| formula | system | theory | remark | H(298 K) − ΣH(free reactants, 298 K) [kJ/mol] |
|---|---|---|---|---|
| the reactant complex of the gas-phase reaction Hf(CH3)2Cp2 + Si(O)(OSiH3)3 → Hf(CH2)(CH3)Cp2 + Si(OH)(OSiH3)3 | doublet; second reactant: a molecular model of a non-bridging oxygen, which is an Si-O radical; surface modeled: silica | PBE0-D3(BJ)//ωB97X-D3(BJ) | not checked against measurements | -49.4 |
| the reactant complex of the gas-phase protolysis Al(CH3)2Cl + N2H4 → Al(NH2NH)(CH3)2 + HCl | singlet | PW6B95-D3(BJ)//ωB97X-D3(BJ) | not checked against measurements | -118.9 |